DFT results

Q: What does r2SCAN meta-GGA give for HfNiRhPd (Pmmm)?
A: The magnitude of CQ(Pd) is 104 MHz and the highest nuclear quadrupole resonance frequency of palladium is 28.3 MHz.

Task: estimate the r2SCAN meta-GGA result for SrCu2SiS4 (I222).
Answer: magnitude of CQ(S) 15.6 MHz and highest nuclear quadrupole resonance frequency of sulfur 8.33 MHz

Task: estimate the r2SCAN meta-GGA result for Ag₅ZnSb (P4/mmm).
Answer: magnitude of CQ(Sb) 67.5 MHz and highest nuclear quadrupole resonance frequency of antimony 20.2 MHz

Task: estimate the r2SCAN+rVV10 result for ZnInAsSe (R3m).
Answer: magnitude of CQ(In) 191 MHz, highest nuclear quadrupole resonance frequency of indium 31.8 MHz, principal EFG component Vzz at the As site -2.58 ×10²¹ V/m², As quadrupolar asymmetry parameter ηQ 0.00, magnitude of CQ(As) 19.4 MHz and highest nuclear quadrupole resonance frequency of arsenic 9.70 MHz

Q: What does r2SCAN meta-GGA give for Sr2PdGa7 (P-4m2)?
A: The magnitude of CQ(Pd) is 23.3 MHz and the highest nuclear quadrupole resonance frequency of palladium is 6.98 MHz.

Task: estimate the r2SCAN meta-GGA result for NbRuPd₂ (P4/mmm).
Answer: magnitude of CQ(Ru) 55.9 MHz, highest nuclear quadrupole resonance frequency of ruthenium 16.8 MHz, principal EFG component Vzz at the Pd site -4.11 ×10²¹ V/m², Pd quadrupolar asymmetry parameter ηQ 0.19, magnitude of CQ(Pd) 65.6 MHz and highest nuclear quadrupole resonance frequency of palladium 19.5 MHz

Task: estimate the r2SCAN meta-GGA result for LaScCu2Si2 (P-3m1).
Answer: magnitude of CQ(Sc) 0.471 MHz, highest nuclear quadrupole resonance frequency of scandium 0.101 MHz, principal EFG component Vzz at the Cu site 4.73 ×10²¹ V/m², Cu quadrupolar asymmetry parameter ηQ 0.00, magnitude of CQ(Cu) 25.2 MHz and highest nuclear quadrupole resonance frequency of copper 12.6 MHz

Task: estimate the r2SCAN meta-GGA result for KEuVO₄ (Cmcm).
Answer: magnitude of CQ(Eu) 332 MHz, highest nuclear quadrupole resonance frequency of europium 98.9 MHz, principal EFG component Vzz at the V site -1.15 ×10²¹ V/m², V quadrupolar asymmetry parameter ηQ 0.04, magnitude of CQ(V) 1.45 MHz and highest nuclear quadrupole resonance frequency of vanadium 0.310 MHz

Q: What does r2SCAN meta-GGA give for InGa₂ (I4/mmm)?
A: The magnitude of CQ(Ga) is 4.40 MHz and the highest nuclear quadrupole resonance frequency of gallium is 2.20 MHz.

Q: What does r2SCAN+rVV10 give for LaCuPBr (R3̄m)?
A: The magnitude of CQ(Cu) is 5.89 MHz, the highest nuclear quadrupole resonance frequency of copper is 2.95 MHz, the principal EFG component Vzz at the P site is -0.141 ×10²¹ V/m², the P quadrupolar asymmetry parameter ηQ is 0.00, the principal EFG component Vzz at the Br site is 0.86 ×10²¹ V/m² and the Br quadrupolar asymmetry parameter ηQ is 0.00.

Task: estimate the r2SCAN+U result for CrVW2O8 (Cmmm).
Answer: magnitude of CQ(V) 9.96 MHz, highest nuclear quadrupole resonance frequency of vanadium 2.01 MHz, principal EFG component Vzz at the W site 11.9 ×10²¹ V/m² and W quadrupolar asymmetry parameter ηQ 0.11

Q: What does r2SCAN meta-GGA give for CaIrGe (Pnma)?
A: The magnitude of CQ(Ge) is 25.3 MHz and the highest nuclear quadrupole resonance frequency of germanium is 4.16 MHz.